HF/a-HfO2 at 1.7 HF adsorbed per nm², with 6.7 OH per nm² before adsorption, reaction HF(g) → HF(surface, split or whole), 1.20 nm^2 surface supercell; HSE06//r²SCAN+rVV10 (remark: not checked against measurements; a rebuilt layer, which a real surface needn't reach; one patch of a glass that a learned potential made); incremental reaction energy, averaged from 0.8 per nm² up to this coverage: -1.72 eV
Br/Si0.5Ge0.5(100)-p(2×2) (buckled dimers) at 9.8 Br nm⁻², from the clean surface, reaction Br(g) → Br(surface), 1.23 nm^2 surface supercell; HSE06//r²SCAN+rVV10 (remark: r2SCAN+rVV10 missed its lab check on metals; a rebuilt layer, which a real surface needn't reach; one random arrangement of the alloy); integral reaction energy at this coverage, averaged from zero coverage: -2.70 eV
bare Rh(111) following iodine adsorption, 8.0 × 10¹⁴ cm⁻² I added, reaction 1/2 I2(g) → I(surface), 0.75 nm^2 surface supercell; RPBE//r²SCAN+rVV10 (remark: r2SCAN+rVV10 missed its lab check; r2SCAN+rVV10's magnetism here may be an artefact); integral reaction energy at this coverage, averaged from zero coverage: -0.72 eV; incremental reaction energy, averaged from 5.4 per nm² up to this coverage: 0.75 eV
initially bare Si(100), with buckled dimers (p(2×2)), after adsorbing 6.8 I per nm², reaction 1/2 I2(g) → I(surface), 1.18 nm² cell; rev-vdW-DF2//r²SCAN+rVV10 (remark: r2SCAN+rVV10 missed its lab check on metals); integral reaction energy at this coverage, averaged from zero coverage: -1.75 eV; incremental reaction energy, averaged from 5.1 per nm² up to this coverage: -1.56 eV
β-Si3N4(0001) with 6.0 OH and 6.0 NH per nm², after replacing 4.0 OH per nm² by Br, reaction OH(surface) + 1/2 Br2(g) → Br(surface) + 1/2 O2(g) + 1/2 H2(g), 1.50 nm^2 surface supercell; rev-vdW-DF2//r²SCAN+rVV10 (remark: not checked against measurements; the starting surface has a lower form); integral reaction energy at this coverage, averaged from zero coverage: 2.28 eV
initially bare Ag(111), after adsorbing 10.4 Br per nm², reaction HBr(g) → Br(surface) + 1/2 H2(g), 0.86 nm² cell; rev-vdW-DF2//r²SCAN+rVV10 (remark: r2SCAN+rVV10 missed its lab check; a rebuilt layer, which a real surface needn't reach); integral reaction energy at this coverage, averaged from zero coverage: -0.73 eV
hydroxylated α-Al2O3(0001) (15.3 nm⁻² bridging OH) with 10.2 nm⁻² of the OH exchanged for Br, reaction OH(surface) + 1/2 Br2(g) → Br(surface) + 1/2 O2(g) + 1/2 H2(g), 1.37 nm^2 surface supercell; HSE06//r²SCAN+rVV10 (remark: not checked against measurements; a rebuilt layer, which a real surface needn't reach); integral reaction energy at this coverage, averaged from zero coverage: 2.43 eV
Ge(111), with one Cl on each top Ge atom, after adsorbing 9.6 Cl per nm², reaction Cl(g) → Cl(surface), 1.25 nm² cell; rev-vdW-DF2//r²SCAN+rVV10 (remark: r2SCAN+rVV10 missed its lab check on metals; a rebuilt layer, which a real surface needn't reach); integral reaction energy at this coverage, averaged from zero coverage: -2.52 eV
initially bare 4H-SiC(11-20), after adsorbing 7.5 O per nm², reaction O(g) → O(surface), 1.07 nm² cell; rev-vdW-DF2//r²SCAN+rVV10 (remark: r2SCAN+rVV10 missed its lab check on metals; a rebuilt layer, which a real surface needn't reach); integral reaction energy at this coverage, averaged from zero coverage: -7.36 eV
GaN(0001) surface with 3/4 ML NH2 and 1/4 ML NH3 atop Ga, after substitution of Br for 2.9 NH2 per nm², reaction NH2(surface) + 1/2 Br2(g) → Br(surface) + 1/2 N2(g) + H2(g), 1.05 nm^2 surface supercell; rev-vdW-DF2//r²SCAN+rVV10 (remark: not checked against measurements; a rebuilt layer, which a real surface needn't reach; the polar slab has an unscreened field); integral reaction energy at this coverage, averaged from zero coverage: -0.68 eV
initially bare InP(110), after adsorbing 1.4 Br per nm², reaction HBr(g) → Br(surface) + 1/2 H2(g), 1.47 nm² cell; HSE06//r²SCAN+rVV10 (remark: r2SCAN+rVV10 missed its lab check on metals); integral reaction energy at this coverage, averaged from zero coverage: -0.70 eV
initially bare (110)-oriented rutile GeO2 after replacement of 0.9 × 10¹⁴ O atoms/cm² with 2 Cl per atom removed, reaction O(surface) + 2 HCl(g) → 2 Cl(surface) + H2O(g), 1.07 nm^2 surface supercell; HSE06//r²SCAN+rVV10 (remark: not checked against measurements; sensitive to the slab's thickness); integral reaction energy at this coverage, averaged from zero coverage: -0.93 eV
bare Al(100) following sulfur adsorption, 6.3 × 10¹⁴ cm⁻² S added, reaction S(g) → S(surface), 1.27 nm^2 surface supercell; r²SCAN+rVV10 (remark: this method missed its lab check; a rebuilt layer, which a real surface needn't reach); integral reaction energy at this coverage, averaged from zero coverage: -5.12 eV
rearranged form of bare C54-TiSi2(001), after adsorbing 11.5 S per nm², reaction 1/2 S2(g) → S(surface), 1.57 nm^2 surface supercell; r²SCAN+rVV10 (remark: not checked against measurements; a rebuilt layer, which a real surface needn't reach); integral reaction energy at this coverage, averaged from zero coverage: -2.18 eV; incremental reaction energy, averaged from 7.7 per nm² up to this coverage: -1.43 eV
a-Si2N2O bearing 1.7 NH2, 3.4 OH and 3.4 NH nm⁻², after adsorption of 5.1 HCl nm⁻², reaction HCl(g) → HCl(surface, split or whole), 1.18 nm^2 surface supercell; RPBE//r²SCAN+rVV10 (remark: not checked against measurements; a rebuilt layer, which a real surface needn't reach; its edge-sharing tetrahedra may be unusually reactive; one patch of a glass that a learned potential made; the starting surface has a lower form); integral reaction energy at this coverage, averaged from zero coverage: -0.77 eV; incremental reaction energy, averaged from 3.4 per nm² up to this coverage: -0.63 eV
initially bare tetragonal SrTiO3(001), SrO-ended, after replacing 5.0 O per nm² by 2 Br each, reaction O(surface) + Br2(g) → 2 Br(surface) + 1/2 O2(g), 1.21 nm² cell; rev-vdW-DF2//r²SCAN+rVV10 (remark: not checked against measurements; a rebuilt layer, which a real surface needn't reach); integral reaction energy at this coverage, averaged from zero coverage: -0.72 eV